First-principles data

[scalar-relativistic PBE0] V + Te system (two neutral atoms in free space), zero of energy at infinitely separated atoms, lowest electronic state obtained (remark: not checked against measurements): interatomic potential at 0.3 Å = 7710.9 eV, interatomic potential at 0.35 Å = 5204.8 eV, interatomic potential at 0.4 Å = 3654.3 eV, interatomic potential at 0.45 Å = 2653.8 eV, interatomic potential at 0.5 Å = 1960.2 eV, interatomic potential at 0.6 Å = 1072.8 eV
[scalar-relativistic PBE0] Na + Tc system (two neutral atoms in free space), zero of energy at infinitely separated atoms, lowest electronic state obtained (remark: not checked against measurements): interatomic potential at 1.1 Å = 55.01 eV, interatomic potential at 1.2 Å = 36.68 eV, interatomic potential at 1.3 Å = 24.31 eV, interatomic potential at 1.4 Å = 15.98 eV, interatomic potential at 1.5 Å = 10.71 eV, interatomic potential at 1.6 Å = 7.400 eV
[scalar-relativistic ωB97M-V] Ge + Tl system (two neutral atoms in free space), zero of energy at infinitely separated atoms, lowest electronic state obtained (remark: not checked against measurements): interatomic potential at 0.8 Å = 564.0 eV, interatomic potential at 0.9 Å = 349.1 eV, interatomic potential at 1 Å = 218.1 eV
[scalar-relativistic Hartree-Fock] an isolated pair of neutral Cu and W atoms, lowest electronic state found, relative to the separate atoms (remark: not checked against measurements): interatomic potential at 0.8 Å = 415.7 eV, interatomic potential at 0.9 Å = 245.0 eV
[scalar-relativistic CCSD(T)] Ar + As system (two neutral atoms in free space), zero of energy at infinitely separated atoms, lowest electronic state obtained (remark: not checked against measurements): interatomic potential at 0.9 Å = 162.7 eV, interatomic potential at 1 Å = 109.9 eV, interatomic potential at 1.1 Å = 73.90 eV, interatomic potential at 1.2 Å = 49.46 eV, interatomic potential at 1.3 Å = 33.14 eV, interatomic potential at 1.4 Å = 22.36 eV
[scalar-relativistic r2SCAN] O + Pb system (two neutral atoms in free space), zero of energy at infinitely separated atoms, lowest electronic state obtained (remark: not checked against measurements): interatomic potential at 0.5 Å = 1041.6 eV, interatomic potential at 0.6 Å = 582.1 eV, interatomic potential at 0.7 Å = 339.1 eV, interatomic potential at 0.8 Å = 204.5 eV
[scalar-relativistic Hartree-Fock] an isolated pair of neutral Sn and Pt atoms, lowest electronic state found, relative to the separate atoms (remark: not checked against measurements; lacks spin-orbit coupling, which matters here): interatomic potential at 1.1 Å = 205.6 eV, interatomic potential at 1.2 Å = 134.0 eV, interatomic potential at 1.3 Å = 87.65 eV, interatomic potential at 1.4 Å = 56.81 eV, interatomic potential at 1.5 Å = 36.32 eV, interatomic potential at 1.6 Å = 22.67 eV
[scalar-relativistic CCSD(T)] He + Ru system (two neutral atoms in free space), zero of energy at infinitely separated atoms, lowest electronic state obtained (remark: not checked against measurements; less sure, as one determinant describes the pair poorly): interatomic potential at 0.2 Å = 1766.3 eV